Q: What does HSE give for Cd₂₀PdSe₂₁ (#12)?
A: The magnetization M is 0.0 μ_B/atom.